Computed values

IrMn7 (Fm-3m), +1% uniaxial strain along [001], other dimensions held / r²SCAN / net magnetic moment μ: 3.50 Bohr magnetons per atom
TaMn<sub>2</sub>Ga (Fm-3m) / GGA-PBEsol / net magnetic moment μ: 0.49 Bohr magnetons per atom
NiGaO3 (P63/mmc) / GGA-PBEsol / net magnetic moment μ: 0.20 Bohr magnetons per atom
La2Fe17 (R-3m) / r²SCAN / net magnetic moment μ: 2.20 Bohr magnetons per atom
NdAlSi<sub>2</sub> (P-3m1), +2.4% biaxial strain in the (0001) plane, other dimensions held / HISS / net magnetic moment μ: 0.78 Bohr magnetons per atom
Fe2Al3 (P-3m1), on the lattice of Fe2Ga3 / DFT-LDA / net magnetic moment μ: 0.48 Bohr magnetons per atom
MnSe (P-3m1) / LDA+U / net magnetic moment μ: 0.00 Bohr magnetons per atom
Co6PtGe4 (P3m1), +3% biaxial strain in the (0001) plane / HSE (remark: doubtful: this method may have relaxed the cell to another structure than the given one) / net magnetic moment μ: 0.89 Bohr magnetons per atom
cobalt metagermanate (R32), spins alternating (10-10) planes / BEEF-vdW / net magnetic moment μ: 0.00 Bohr magnetons per atom
B2 NiMn (Pm-3m), +2% uniaxial strain along [001] / PBEsol+SOC / net magnetic moment μ: 2.15 Bohr magnetons per atom
Ba2CrNbO6 (Fm-3m), +1.6% uniaxial strain along [111], other dimensions held / r2SCAN+rVV10 (remark: not the ground state) / net magnetic moment μ: 0.30 Bohr magnetons per atom
BaCoSe<sub>2</sub>O<sub>8</sub> (R-3), spins parallel / optPBE-vdW / net magnetic moment μ: 0.25 Bohr magnetons per atom